Calculated properties

At the r2SCAN level, C on N's site next to interstitial H in Si2N2O (space group Cmc21) (charge 0, C1 symmetry, local vibrational mode: the only one, mainly a stretch of C-H) shows a Δω_harm (H→D at the defect) of -795.8 1/cm, a ratio of harmonic wavenumbers before and after replacing the H atom in the defect with deuterium of 1.365 and a ¹²C→¹³C isotope shift of the harmonic frequency for the defect's C atom of -8.1 1/cm.